First-principles data

Compound; Space group; System; Theory; Remark; Result
polar Pca2_1 Hf₀.₅Zr₀.₅O₂(111) slab between the (0001) faces of two ruthenium electrodes shorted together; -; 6 cation planes thick, ordered alloy, hcp Ru strained to fit the film, abrupt single-domain model, polarization counted from cubic fluorite, with 1/2 O removed for each outermost cation at its top interface, at the bottom electrode; RPBE on r2SCAN+rVV10 geometries; "the same calculation in r2SCAN+rVV10 missed its lab check; includes any change in the interface's bonding"; switching-induced shift of the electron injection barrier (P away from minus toward the electrode) -0.22 eV
cobalt monosilicide; #198; gallium substituting for silicon (Ga(Si)); r2SCAN + defect scattering theory; "not checked against measurements; only the initial slope, as a whole at.% may add far less"; residual resistivity increase per at.% of defects, dilute limit 67.4 μΩ cm per at.%
CH3CH(C)NCHCNC adsorbed on Ni(111); -; -; optB88-vdW//rev-vdW-DF2; the same calculation in rev-vdW-DF2 missed its lab check; formation energy referenced to gas-phase CH₄, NH₃ and H₂ 8.12 eV
CH3F adsorbed on Ir(211); -; -; optB88-vdW//rev-vdW-DF2; the same calculation in rev-vdW-DF2 missed its lab check; "adsorption energy ΔE_ads (exothermic negative) -0.39 eV; formation energy referenced to gas-phase CH₄, HF and H₂ 0.69 eV"
vacancy-compensated Er-doped ZrO₂ (monoclinic, P21/c) with 6.25% Er on cation sites and 1.56% vacancies on O sites; -; stress-free, one quasi-random Zr30Er2O63 cell; r2SCAN+rVV10; -; "Bader charge of Er (average) 2.21 e; Bader charge of Zr (average) 2.68 e; Bader charge of O (average) -1.35 e"
supported cluster of 4 palladium atoms on bare β-Mo₂N(001); -; lowest form found, unreacted with the surface; PBEsol; "the same calculation in r2SCAN+rVV10 missed its lab check; rests on an intact structure that is metastable against reacting with the surface"; dissociation energy into adsorbed 2-atom and 2-atom clusters 1.58 eV
polar o-HfO₂ with 6.25% of the cations replaced by In and 1.56% of the O sites left vacant as compensation; -; (001) film at +2% biaxial strain, one quasi-random Hf30In2O63 cell; r2SCAN+rVV10; not checked against measurements; "unit-cell parameter a 5.337 Å; cell length b 5.129 Å; c lattice parameter 5.004 Å"
gas-phase reaction Sb(NMe2)3 → SbH(NMe2)2 + MeN=CH2; -; -; CCSD(T)//PBE0-D3(BJ); not checked against measurements; reaction enthalpy at 298 K 107.0 kJ/mol
SiC; P63mc; inclusion of four cubically stacked layers on (0001), both faces together, repeated every 55 Å; TASK on r2SCAN geometries; not checked against measurements; "calculated narrowing of the energy gap Eg 0.888 eV; ΔE_VBM (E_VBM minus that of the perfect crystal) 0.126 eV; conduction band offset relative to the perfect crystal (positive upward) -0.761 eV"
Na/1H-WS₂ free-standing monolayer with one S2 double vacancy, both S atoms of a column removed (one Na atom); -; at the transition state for passing through; r2SCAN+rVV10; -; "out-of-plane distance from the center plane of the sheet 0.00 Å; electrons lost by Na according to Bader charge analysis 0.73 e; Hirshfeld spin moment of Na 0.02 Bohr magnetons; total magnetic moment 1 Bohr magnetons; shortest Na–W interatomic distance 2.40 Å; E_def(sheet) 5.64 eV"
rutile TiO2; -; (001) film clamped to the lattice of RuO2, space group P42/mnm, the ideal rutile cell's axes a ≤ b, single domain at 0 K and fixed strain; PBEsol; "the same calculation in r2SCAN+rVV10 missed its lab check; undoped rutile TiO2 comes out much too soft"; "effective dielectric constant perpendicular to the film plane over a ±1 MV/cm field range 294; electric-field-induced polarisation normal to the film plane at 1 MV/cm 25.97 μC cm⁻²; electrostatic energy density stored at 1 MV/cm along the film normal 11.37 J/cm³"
zinc-blende gallium(III) arsenide; #216; cadmium substituting for gallium (Cd(Ga)), charge -1, no free-carrier scattering, 1e20 defects/cm³; r2SCAN + T-matrix and Boltzmann transport; this method missed its lab check on dopants that give free carriers; "average phonon-defect relaxation rate 1/τ at 0.5 THz, mass mismatch only 0.0043 ns⁻¹; average phonon-defect relaxation rate 1/τ at 1 THz, mass mismatch only 0.094 ns⁻¹; average phonon-defect relaxation rate 1/τ at 1.5 THz, mass mismatch only 0.98 ns⁻¹; average phonon-defect relaxation rate 1/τ at 2 THz, mass mismatch only 10 ns⁻¹; average phonon-defect relaxation rate 1/τ at 3 THz, mass mismatch only 8.5 ns⁻¹; average phonon-defect relaxation rate 1/τ at 4 THz, mass mismatch only 1.8 ns⁻¹"
Al₀.₇₅Sc₀.₂₅N with 16.7% cation-site Ga doping in the layered-hexagonal (h-BN-type) phase, layers held planar; -; clamped to the wurtzite phase's (0001) plane at +1% biaxial strain, one quasi-random Al28Sc12Ga8N48 cell; PBEsol; not checked against measurements; "unit-cell parameter a 3.265 Å; c lattice parameter 4.496 Å"
amorphous In-Ga-O with In:Ga = 2:1; -; "In atom (neighbours O at 2.06, 2.12 and 2.12 Å; nearest metal In at 3.26 Å; 3.37 Å from the defect) with the most spin in its sphere at an O vacancy holding one H (charge 0; as H on metal; the missing O was bonded to 2 In and 1 Ga; nearest metals Ga at 1.9 Å, In at 2.2 Å, In at 2.3 Å, In at 3.4 Å and In at 3.5 Å)"; LAK on r2SCAN geometries; "a learned potential made the glass; this form is never the stable one in HSE06"; "l = 0 component of the spin population in the atom's PAW augmentation sphere 0.178 electrons; p-orbital spin population in the atom's PAW sphere 0.098 electrons; local d spin magnetization in the PAW sphere -0.001 electrons"
diamond (carbon); -; substitutional chlorine impurity (Cl(C)), charge -2, spin 1/2, about Cs symmetry, nucleus: C with 4 C at 1.54 to 1.56 Å, 2.55 Å from the atom with the most spin, mean of 2 alike; HSE06; -; "smallest-magnitude principal value of the ¹³C hyperfine tensor 10.7 MHz; principal ¹³C hyperfine coupling constant of intermediate magnitude 11.4 MHz; principal ¹³C hyperfine coupling constant of largest magnitude 14.2 MHz; core contribution to A_iso(¹³C) -0.69 MHz"
F on Se's site in free-standing monolayer MoSSe (Janus 2H); -; -; dielectric-dependent range-separated hybrid r2SCAN; such values missed their lab check; "(+/0) level relative to the valence band maximum 1.28 eV; (+/0) level's depth below the conduction band minimum 1.32 eV; Fermi-level position of the +1/0 charge-state transition, with the vacuum level as zero -5.06 eV; (0/-) level relative to the valence band maximum 2.33 eV; (0/-) level's depth below the conduction band minimum 0.26 eV; Fermi-level position of the 0/-1 charge-state transition, with the vacuum level as zero -4.00 eV"
Si-terminated C49-TiSi₂(021) slab (cell edges a < c < b) with adsorbed SiHF₃; -; -; optB88-vdW//rev-vdW-DF2; the same calculation in rev-vdW-DF2 missed its lab check on binding energies; "harmonic-oscillator adsorption free energy at 10 Pa, 200 °C 0.83 eV; harmonic-oscillator adsorption free energy at 10 Pa, 300 °C 1.04 eV; harmonic-oscillator adsorption free energy at 10 Pa, 400 °C 1.25 eV"
bare copper(111); -; "reaction RuCp2 → C10H9Ru* + H* (by C-H scission; RuCp2 = bis(cyclopentadienyl)ruthenium) at a full inhibitor layer of pyridine (bound by pyridine → C5H4N* + ½ H2; 4.7 per nm²), less one molecule per cell,, 1.48 nm² cell"; r2SCAN+rVV10; -; "Bader net atomic charge of the reacting Cu at the saddle point 0.17 e; Bader net atomic charge of the reacting C at the saddle point -0.28 e; Bader net atomic charge of the reacting H at the saddle point -0.06 e"
ruthenium metal; #194; cobalt on a ruthenium site at an I2-type (0001) stacking fault; RPBE on r2SCAN geometries; "not checked against measurements; this method finds another magnetic state"; E_seg at the site nearest the fault plane, negative for binding -0.076 eV
amorphous HfSiO₄ network; -; one Ar atom, at one cell's lowest site, centred 3.32 Å from the nearest atom of the undisturbed glass, closest contact Ar to O 3.37 Å, at rest; r2SCAN+rVV10; a learned potential made the glass; "rigid-host harmonic ω_max of the guest 60 cm-1; 2nd highest harmonic frequency of the guest (host atoms fixed) 60 cm-1; 3rd highest harmonic normal-mode frequency of the gas species with the glass network fixed 30 cm-1"
the asymmetric 21.8° grain boundary (1 -5 3)/(1 -17 5) (Σ21) in bcc W; -; -; r2SCAN + Landauer transport; this method missed its lab check; "specific resistance (resistance × area) 1.35 fΩ m²; mean electron reflection probability for incidence from the (1 5̄ 3) grain 52.5 %; mean electron reflection probability for incidence from the (1 1̄7 5) grain 54.5 %; Landauer G/A 0.3967 ×10¹⁵ S/m²"
Σ75 (7-51)[11-2] symmetric tilt grain boundary in rock-salt MgO; -; -; r2SCAN; not checked against measurements; "reversible work of separation into plain, relaxed crystal faces 3.24 J/m2; bulk W_sep on the GB planes 5.50 J/m2"
MoOCl adsorbed on Si-terminated t-MoSi₂(112); -; -; detailed balance with unit sticking on optB88-vdW//rev-vdW-DF2; the same calculation in rev-vdW-DF2 missed its lab check on binding energies; "log10(k_des/s⁻¹) at 200 °C -39.9; log10(k_des/s⁻¹) at 300 °C -29.7; log10(k_des/s⁻¹) at 400 °C -22.6"
electrochemical reduction of [SnCl₃(H₂O)₃]⁺(aq) by 2 e⁻ to give [SnCl₃]⁻(aq) with loss of 3 H₂O; -; -; ωB97M-V/SMD//B3LYP-D4 with 12 explicit outer waters; the method's mean absolute error on like measurements is 0.19 V; standard reduction potential on the SHE scale 0.04 V
zinc-blende Si₀.₅Ge₀.₅; -; oxygen-hydrogen pair (Oᵢ–Hᵢ), an ordered alloy, charge -1, Cs symmetry, local vibrational mode: the highest of 8, mainly a stretch of Si-H; r2SCAN; rough, as the stretch pulls hard on its neighbours; "harmonic frequency shift on replacing the defect's hydrogen with deuterium -430.4 cm-1; harmonic frequency ratio r = ω(H)/ω(D) for deuterium substitution of the defect's hydrogen 1.398"
reaction of [Ru(NH₃)₂(H₂O)₄]²⁺ with NH₃ in water to give [Ru(NH₃)₃(H₂O)₃]²⁺ and H₂O; -; -; LC-ωPBE-D3(BJ)/SMD//B3LYP-D4 with no outer waters; "the same calculation in ωB97M-V/SMD missed its lab check; the method's mean absolute error on like measurements is 8.8 log units"; log K for binding at 25 °C 9.5
dissociation of adsorbed SiH₂OC(CH₃)(CHC(CH₃)(O)) into adsorbed SiHOC(CH₃)(CHC(CH₃)(O)) and an adsorbed H atom on the Co/Si-terminated (110) surface of CoSi₂; -; -; rev-vdW-DF2; this method missed its lab check; activation barrier relative to the adsorbed reactant 0.14 eV
first transition state in the aqueous cleavage of the Ge-Ge bond of Ge(GeH3)(OH)2-GeH3 (a cluster model of germanium) by water (helped by HF); -; "3 further explicit waters, etchant at 1 mol/L, direct path with no adduct; at this point: Ge-O forms, Ge-Ge breaks and 3 H transfers"; B3LYP-D4/C-PCM; -; "Ge–Ge distance to the leaving group 3.365 Å; absolute value of the imaginary frequency 80 cm-1; internuclear distance of the nascent Ge–O bond 1.832 Å; angle between the incoming and leaving groups at the reaction center 167 °"
amorphous SiO₂ with 4.1 OH/nm²; -; "(cyclopentadienyl)tris(dimethylamido)hafnium adsorbed on a full inhibitor layer of methanesulfonic acid (bound by MeSO3H + OH* → CH3SO3* + H2O; 3.4 per nm²), 1.45 nm² cell, gas at 10 Pa"; transition-state theory on r2SCAN+rVV10; "not checked against measurements; one patch of a glass that a learned potential made; the slab has a lower form; with estimated vibrations"; log10 of the equilibrium fractional coverage by the intact molecule at 250 °C, ignoring reactions -9.0
the aqueous equilibrium [Cd(H2O)7]²⁺ + C6H4N3⁻ ⇌ [Cd(C6H4N3)(H2O)5]⁺ + 2 H2O; -; ligand, in any protonation state: benzotriazole; ωB97M-V/C-PCM//B3LYP-D4 with no outer waters; the same calculation in ωB97M-V/SMD missed its lab check; log K for binding at 25 °C 10.2
reaction AlH2(Cp)* → AlH(Cp)* + H* on Al-terminated γ-TiAl(110); -; -; RPBE//rev-vdW-DF2; "the saddle has no imaginary mode on a rigid slab; the path may not begin at the reactant's pose"; apparent activation energy relative to the gas-phase reactant -1.10 eV
amorphous In-Ga-Zn oxide (In:Ga:Zn = 4:2:3); -; "O atom (of a hydroxyl; neighbours Zn at 2.02 Å (which has 5 O), Zn at 2.03 Å (4 O), In at 2.45 Å (6 O); H at 0.973 Å; 0.97 Å from the defect) at interstitial H (charge +1; as a hydroxyl; nearest metals Zn at 2.4 Å, In at 2.5 Å, Zn at 2.5 Å, In at 2.6 Å and In at 2.6 Å), 1 eV broadening, energy scale calibrated to ZnO's measured peak"; LAK with a full core hole on r2SCAN geometries; "not checked against measurements; a learned potential made the glass"; "O K-edge XANES peak height (absolute cross section, peak 1 of 3) 1.20 Mb; O K-edge XANES peak height (absolute cross section, 2nd of 3 peaks) 1.34 Mb; O K-edge XAS peak height (absolute cross section, 3rd of 3 peaks) 0.43 Mb"